* tetragonal Na₂Zn₂O₃ in P4₁2₁2: DFT-r2SCAN B_0 75 GPa
* rhombohedral P₄S₁₀ in R3c: r2SCAN+rVV10 B_0 8 GPa
* Ni2CoS6 in Pnnm: DFT-r2SCAN B_0 99 GPa
* Tl2Hg3Te4 in P21: r2SCAN+rVV10 B_0 25 GPa
* rhombohedral TlAsTe₂ in R-3m: r2SCAN+rVV10 B_0 39 GPa
* tetragonal TiTa₇Fe₄Ir₆Sn₈ in P-42₁m: DFT-r2SCAN B_0 180 GPa
* CoMnTe in F-43m: DFT-r2SCAN B_0 116 GPa
* Mn5BeB2 in I4/mcm: DFT-r2SCAN B_0 158 GPa
* LaMoN3 in C2/c: DFT-PBEsol B_0 90 GPa
* monoclinic Co₂Fe₆VO₈(PO₄)₃ in C2: r2SCAN+U B_0 145 GPa
* wurtsalt ZnZrN₂ in P3m1: DFT-r2SCAN B_0 193 GPa
* orthorhombic NaMn₂FeO₄ in Pmn2₁: r2SCAN+U B_0 101 GPa
* orthorhombic TiFeSi in Pnma: DFT-PBEsol B_0 197 GPa
* triclinic SrV₄O₁₀ in P-1: r2SCAN+U B_0 100 GPa
* rhombohedral Li₆Mn₂ON₂S in R3m: DFT-r2SCAN B_0 75 GPa
* monoclinic Zn₃Co₂MnO₆ in Pm: r2SCAN+U B_0 142 GPa
* monoclinic Ti₂V₃N₅ in C2/m: DFT-r2SCAN B_0 270 GPa
* LaThCo4B4 in P4/mmm: DFT-r2SCAN B_0 161 GPa
* rhombohedral Pd₇Pt₆Cu₁₉ in R-3m: DFT-r2SCAN B_0 187 GPa
* MgAl2TeSe3 in P1: r2SCAN+rVV10 B_0 38 GPa
* tetragonal Ca₃Mn₂Ni₄As₆ in I4/mmm: DFT-r2SCAN B_0 64 GPa
* triclinic Tl₄Ag₂Hg₅Te₈ in P-1: r2SCAN+rVV10 B_0 30 GPa
* Pt2Al3Si in Pmma: DFT-r2SCAN B_0 153 GPa
* FeTh2N4 in I4/mmm: DFT-PBEsol B_0 230 GPa
* cubic BN in F-43m: DFT-PBEsol B_0 386 GPa; vs measured: bulk modulus 369 GPa (cubic)
* rhombohedral MnHf(BO₃)₂ in R-3: r2SCAN+U B_0 149 GPa
* hexagonal Sc₂Fe₃Ru in P6₃/mmc: DFT-PBEsol B_0 169 GPa
* AlVN2 in P63/mmc: DFT-r2SCAN B_0 311 GPa
* monoclinic Cu₂WS₇ in P2₁: r2SCAN+D4 B_0 22 GPa
* monoclinic Ga₂TeSe₂ in Cc: r2SCAN+rVV10 B_0 38 GPa
* hexagonal FeAl₃O₆ in P-6m2: r2SCAN+rVV10 B_0 223 GPa
* rhombohedral LuCr₂Mo₅O₁₂ in R3: r2SCAN+U B_0 200 GPa